Computed values

Calculations on neutral interstitial Na in CsNaPb2Br6 in R3 (30-atom cell) with mBEEF (remark: doubtful: the moment doesn't fit the electron count, so bands are partly filled on this k-mesh) yield a M_tot per cell of 0.787 Bohr magnetons and a maximum local spin moment of 0.089 Bohr magnetons. Calculations on a (10-10)-oriented film of LiYCu2P2 (about 14 Å thick, with Ag for the outermost Cu) with r2SCAN yield a calculated band-gap energy of 0.00 eV. With LDA, we obtain for an Ag-for-Rh substitution in Ca2Rh3As in R-3m (1 in 12) an electronic DOS in a window of about ±0.4 eV centered on the Fermi energy of 0.526 states/eV per atom. Calculations on a neutral Mg monovacancy in MgY3C in Pm-3m (40-atom cell, from the pure elements) with PBEsol yield a formation energy E_f of 1.51 eV.